## orthorhombic AlSbSe3 [Cmc21, #36]
DD-r²SCANH with spin-orbit coupling results
difference between the lowest direct and fundamental band gaps (E_dir − Eg) in DD-r2SCANH: 0.17 eV

## orthorhombic rubidium tin oxide Rb2Sn2O3 [Pnma, #62]
r²SCAN results
volumetric mass density: 4.22 g cm⁻³
ΔE vs. competing phases: 6 meV/atom
cohesive energy: 3.93 eV/atom

## cubic actinium phosphide (AcP) [Fm-3m, #225], temperature: 900, bands: hse06, carriers: electrons, doping: 19
r²SCAN's bands fitted to HSE06's (with spin-orbit coupling) results
electronic band gap used (HSE06 hybrid functional, spin-orbit effects included): 0.48 eV

## wurtzite AlP [P63mc], temperature: 300, grain: 20
r²SCAN+rVV10 results
c-axis phonon thermal conductivity κph at room temperature (Boltzmann transport equation, r²SCAN meta-GGA): 89.97 W/m·K
measured: AlP (zincblende, F-43m): thermal conductivity 90 W/(m K) (298 K)

## Nd2PdPtO5 [P42/m]
r²SCAN results
shear modulus: 61 GPa
modulus of elasticity: 162 GPa

## monoclinic NaAgAs2Se4 [Pc, #7]
r²SCAN results
cell volume per atom: 25.5 Å³ per atom

## monoclinic lanthanum magnesium hafnium oxide La2MgHfO6 [P21/c, #14]
r²SCAN results
heat of formation: -3.63 eV/atom

## orthorhombic KFe6GeTe2Se6 [Imm2, #44]
r²SCAN results
volumetric mass density: 4.96 g cm⁻³
ΔE vs. competing phases: 81 meV/atom
cohesive energy: 3.67 eV/atom
electronic density of states at the Fermi level N(EF): 0.27 per eV per atom

## monoclinic HgCdAs2P2 [C2, #5]
r²SCAN+rVV10 results
heat of formation: -0.07 eV/atom

## rhombohedral intermetallic Co6Ni9Ga [R-3m, #166]
r²SCAN results
magnetization M: 1.04 Bohr magnetons per atom

## orthorhombic aluminium orthoborate (AlBO3) [Cmcm, #63]
r²SCAN results
electronic dielectric permittivity εel (r2SCAN meta-GGA): 2.98

## tetragonal La2NdGa3Al2O12 [I41/acd, #142]
HSE06 results
remark: 4f levels left out
calculated band gap: 5.09 eV

## hexagonal bismuth tantalum niobium sulfide Bi4Ta9Nb3S24 [P-62m, #189]
HSE06 results
calculated smallest direct gap: 0.67 eV
volumetric mass density: 7.11 g cm⁻³
ΔE vs. competing phases: 4 meV/atom

## rhombohedral rubidium platinum sulfide Rb4Pt3S5 [R3c, #161]
r²SCAN results
volumetric mass density: 5.35 g cm⁻³
ΔE vs. competing phases: 44 meV/atom
cohesive energy: 3.86 eV/atom

## La3CrS6 [Pnnm]
r²SCAN results
remark: the magnetic order is undecided
maximum magnetic moment on an individual atom: 2.85 μ_B
magnetic polarization J: 0.15 T
energy advantage of parallel spin alignment over the best alternative arrangement: 0.0 meV per magnetic atom

## tetragonal cadmium beryllium selenide CdBeSe2 [I-42d, #122]
DD-r²SCANH with spin-orbit coupling results
calculated band gap: 3.12 eV